{"formula": "InGaZnO4 in a low-density amorphous state at 5.24 g/cm³", "case": "Zn atom (bonded to 4 O; 3.59 Å from the defect) at an O vacancy holding one H (charge +1; as H on metal; the missing O was bonded to 2 Ga and 1 Zn; nearest metals Ga at 1.8 Å, Zn at 2.0 Å, Ga at 2.7 Å, Zn at 3.1 Å and Zn at 3.6 Å)", "xc": "DFT (r2SCAN)", "remark": "such values missed their lab check; a learned potential made the glass", "⁶⁷Zn NMR quadrupolar coupling parameter C_Q [MHz]": -16.4, "EFG asymmetry parameter η": 0.74}
{"formula": "amorphous In-Ga-Zn-O (In:Ga:Zn = 1:1:2)", "case": "Zn atom (bonded to 4 O; 3.62 Å from the defect) at an O vacancy holding one H (charge +1; as H on metal; the missing O was bonded to 2 Ga and 1 Zn; nearest metals Ga at 1.8 Å, Ga at 2.1 Å, Ga at 3.2 Å, Zn at 3.4 Å and Zn at 3.4 Å)", "xc": "HSE06 on r2SCAN geometries", "remark": "such values missed their lab check; a learned potential made the glass; includes a lasting rearrangement of the glass", "⁶⁷Zn NMR quadrupolar coupling parameter C_Q [MHz]": -15.8}
{"formula": "amorphous In-Ga-Zn oxide (In:Ga:Zn = 2:1:2)", "case": "Zn atom (bonded to 4 O; 3.49 Å from the defect) at an O vacancy holding one H (charge +1; as H on metal; the missing O was bonded to 2 In and 2 Zn; nearest metals Zn at 1.8 Å, Zn at 1.9 Å, In at 2.2 Å, In at 2.6 Å and Ga at 3.4 Å)", "xc": "DFT (r2SCAN)", "remark": "such values missed their lab check; a learned potential made the glass; the sign means little, as η is near 1", "⁶⁷Zn NMR quadrupolar coupling parameter C_Q [MHz]": -9.1, "EFG asymmetry parameter η": 0.99}
{"formula": "amorphous ternary oxide containing indium and zinc in a mole ratio of 1 to 3", "case": "Zn atom (bonded to 4 O; 2.82 Å from the defect) at interstitial H (charge -1; as H on metal; nearest metals Zn at 1.7 Å, In at 1.9 Å, Zn at 2.6 Å, Zn at 2.8 Å and Zn at 3.2 Å)", "xc": "DFT (r2SCAN)", "remark": "such values missed their lab check; a learned potential made the glass; usually not the lowest form at this charge", "⁶⁷Zn NMR quadrupolar coupling parameter C_Q [MHz]": 25.1, "EFG asymmetry parameter η": 0.45}